Simulation summary

- palmierite-type Ba3Nb2O8 [R-3m]: DFT-r2SCAN magnetic moment 0.00 μB per atom
- Sc₃YO₆ [#206]: DFT-PBEsol magnetic moment 0.00 μB per atom